DFT results

| Compound | Functional | Theoretical band gap [eV] | experimental value |
|---|---|---|---|
| chloromagnesite (MgCl₂) | hybrid DFT (HSE06) | 7.0 | band gap 9.2 eV |